Computed values

When the reaction Zr-O + H2 → Zr-H + H-O of one molecule with one Zr-O bond in amorphous phase of Zr₂Al₂O₇ (at a typical 2.17 Å Zr–O bond (attacked Zr with CN = 7 to O, leaving O bound to 1 Al + 2 Zr, angles 97° and 107° to the bond), at the saddle point) is calculated with r2SCAN+rVV10 (remark: a learned potential made the glass; other bonds change too; the attacked bond doesn't fully break), the Bader charge on the attacked Zr atom is 2.61 e, the net Bader charge on the departing O is -1.41 e, the QTAIM charge of the molecule's attacking H atom is -0.56 e and the q_Bader(transferred H) is 0.56 e.